Simulation summary

compound & space group & system & method & remark & result & lab value \\
\hline
tetragonal Pd$_8$Zn$_2$Se & P4/mmm & - & r2SCAN & - & shear modulus G 43 GPa; elastic modulus 119 GPa & - \\
orthorhombic LiCaN & Pnma & - & r2SCAN & - & mass per unit volume 2.39 g cm⁻³; energy relative to competing phases -38 meV atom⁻¹; cohesive energy 3.59 eV per atom & - \\
hexagonal Zr$_4$GaPbC$_2$ & P$\bar{6}$m2 & - & r2SCAN & - & shear modulus G 89 GPa; elastic modulus 219 GPa & - \\
monoclinic HfZrN$_2$IBr & Pm & - & HSEsol & - & heat of formation -1.76 eV per atom & - \\
K2NiS2 & Immm & - & r2SCAN & - & bulk modulus 40 GPa & - \\
trigonal HfSeS & P3m1 & - & r2SCAN & - & shear modulus G 19 GPa; elastic modulus 46 GPa & - \\
WIrPt2 & I-4m2 & (001) surface & r2SCAN & - & electron work function 4.73 eV & - \\
Ba12MoSn4P11 & P1 & - & r2SCAN+rVV10 & the magnetic order is undecided & highest magnetic moment on any atom 1.90 μB; saturation magnetization 0.04 T; min(E$_{non}$-FM) − E$_{FM}$ 1 meV per magnetic atom & - \\
La2FeAlO6 & R-3 & - & r2SCAN+U & - & highest magnetic moment on any atom 4.00 μB; saturation magnetization 0.00 T; min(E$_{non}$-FM) − E$_{FM}$ -12 meV per magnetic atom & - \\
tetragonal CdGa$_2$SnAs$_4$ & I$\bar{4}$2m & - & HSE06+D3 & - & calculated band-gap energy 0.80 eV & - \\
monoclinic Ti$_8$MoC$_6$Sb$_2$ & Cm & - & r2SCAN & - & mass per unit volume 5.73 g cm⁻³; energy relative to competing phases 28 meV atom⁻¹; Fermi-level density of states 0.51 per eV per atom & - \\
KSr2Ti3ON5 & P4/nmm & - & HSE06 & - & calculated lowest direct bandgap 1.76 eV & - \\
orthorhombic ZrNbGa$_4$ & Cmcm & - & r2SCAN & - & heat of formation -0.48 eV per atom & - \\
triclinic PdGa$_5$Al$_3$O$_{14}$ & P1 & - & r2SCAN & - & mass per unit volume 5.82 g cm⁻³; cohesive energy 5.23 eV per atom & - \\
monoclinic LiGdHg$_2$Cd$_{12}$S$_{16}$ & Cm & - & r2SCAN+rVV10 & the magnetic order is undecided & highest magnetic moment on any atom 6.95 μB; saturation magnetization 0.10 T; min(E$_{non}$-FM) − E$_{FM}$ -1 meV per magnetic atom & - \\
tetragonal bismuth sesquioxide (Bi$_2$O$_3$) & P4/nmm & - & r2SCAN+D4 & - & heat of formation -1.22 eV per atom & Bi2O3 (P21/c): formation enthalpy -137.1 kcal/mol, or -1.189 eV/atom (291 K) \\
orthorhombic ZnBeTe$_2$ & Pmn2$_1$ & - & DD-r2SCANH with spin-orbit coupling & - & energy by which the lowest direct gap exceeds the band gap with the DD-r2SCANH functional 0.03 eV & - \\
BaCu2Te2 & Pnma & compare: mixture & BEEF-vdW against the same mixture relaxed again & - & E(compound) − E(competing-phase mixture) in BEEF-vdW 28 meV atom⁻¹ & - \\
rhombohedral germanium monoarsenide (GeAs) & R$\bar{3}$m & - & r2SCAN & - & net magnetization 0.00 Bohr magnetons per atom & - \\
Cs2NaGdHF5 & I4mm & - & an estimate of Ce³⁺'s light (r2SCAN+U ΔSCF and a learned potential's force constants) & - & estimated ΔE$_{Stokes}$(Ce³⁺) 0.31 eV; estimated PL linewidth of each Ce(III) doublet component at T = 300 K 259 meV & - \\
monoclinic AsSe$_2$ & C2 & - & r2SCAN & - & m*$_{DOS}$,e 0.88 m0; hole DOS mass 1.23 m0; closest approach in energy of the next band to the lowest conduction band in the vicinity of the CBM 0.03 eV; electron effective mass in the lightest direction 0.22 m0; maximum directional electron effective mass 0.75 m0; splitting between the spin-up and spin-down conduction band minima 0.00 eV & - \\
tetragonal BiW$_2$O$_7$ & I4/mmm & - & r2SCAN+rVV10 & - & shear modulus G 69 GPa; elastic modulus 164 GPa & - \\
C11b FeAl$_2$ & - & neutral Fe vacancy, iron-rich environment & r2SCAN & - & formation energy E$_f$ 1.68 eV & - \\
rhombohedral titanium trialuminide (TiAl$_3$) & R$\bar{3}$m & (10$\bar{1}$4)-oriented surface & r2SCAN & - & electron work function 4.11 eV & - \\